| crystal | space group | system | theory | result |
|---|---|---|---|---|
| Zr$_{3}$TaC$_{2}$N$_{2}$ | R$\bar{3}$m, no. 166 | (0001) in-plane biaxial strain of +3% | DFT-PBEsol | electronic DOS in a window of about ±0.2 eV centered on the Fermi energy 0.310 states/eV per atom; ΔE vs. the undeformed cell 32.96 meV/atom; direction-averaged in-plane stress σ$_{ip}$ (positive for tension) 14.49 GPa |
| Sr2PtPd3 | R-3m | -0.8% biaxial strain in the (10-10) plane | DFT-PBEsol | electronic DOS in a window of about ±0.2 eV centered on the Fermi energy 0.551 states/eV per atom; ΔE vs. the undeformed cell 1.356 meV/atom; direction-averaged in-plane stress σ$_{ip}$ (positive for tension) -1.435 GPa |
| VTl$_{2}$F$_{4}$ | I4/mmm, no. 139 | - | DFT-PBEsol | electronic DOS in a window of about ±0.2 eV centered on the Fermi energy 0.505 states/eV per atom; spin polarization around the Fermi energy 73.33 %; G$_{VRH}$ 6.79 GPa; Young's modulus (Voigt–Reuss–Hill average) 19.44 GPa; elastic stiffness constant C$_{11}$ 95.53 GPa; elastic stiffness constant C$_{12}$ 32.52 GPa |
| ZnSe | Fm$\bar{3}$m, no. 225 | (001) plane strained biaxially by +3%, remaining dimensions unchanged | HSE03 | electronic DOS in a window of about ±0.2 eV centered on the Fermi energy 0.214 states/eV per atom; Fermi-surface average of v$_{F}$ 3.869 10⁵ m/s; ΔE vs. the undeformed cell 17.07 meV/atom; direction-averaged in-plane stress σ$_{ip}$ (positive for tension) 4.366 GPa |
| VTiCN | R3m, no. 160 | under 7.5 GPa pressure | optB88-vdW | electronic DOS in a window of about ±0.2 eV centered on the Fermi energy 0.425 states/eV per atom; Fermi-surface average of v$_{F}$ 4.232 10⁵ m/s |
| LiO8 | C2 | -0.8% biaxial strain in the (001) plane | OFR2 | electronic DOS in a window of about ±0.2 eV centered on the Fermi energy 0.281 states/eV per atom |
| Ga$_{2}$GeTe$_{4}$ | C2/m, no. 12 | same cell size and shape as Sc$_{2}$GeTe$_{4}$ | DFT-r2SCAN | electronic DOS in a window of about ±0.2 eV centered on the Fermi energy 0.338 states/eV per atom |
| SnIn$_{2}$Se$_{4}$ | R$\bar{3}$m, no. 166 | - | SCAN+rVV10 | electronic DOS in a window of about ±0.2 eV centered on the Fermi energy 0.069 states/eV per atom |
| HfIrCuAl | F$\bar{4}$3m, no. 216 | - | DFT-PBEsol | electronic DOS in a window of about ±0.2 eV centered on the Fermi energy 0.598 states/eV per atom; Fermi-surface average of v$_{F}$ 4.151 10⁵ m/s; G$_{VRH}$ 40.88 GPa; Young's modulus (Voigt–Reuss–Hill average) 114.3 GPa; elastic stiffness constant C$_{11}$ 216.8 GPa; elastic stiffness constant C$_{12}$ 172.8 GPa |
| TiMoSSe3 | P3m1 | - | r2SCAN+D3(BJ)+SOC | electronic DOS in a window of about ±0.2 eV centered on the Fermi energy 0.297 states/eV per atom |
| ordered Ti$_{1.5}$Zr$_{1.5}$Au | R32, no. 155 | - | HISS | electronic DOS in a window of about ±0.2 eV centered on the Fermi energy 0.596 states/eV per atom |
| ZrAlN$_{2}$ | I4$_{1}$/amd, no. 141 | - | DFT-r2SCAN | electronic DOS in a window of about ±0.2 eV centered on the Fermi energy 0.225 states/eV per atom |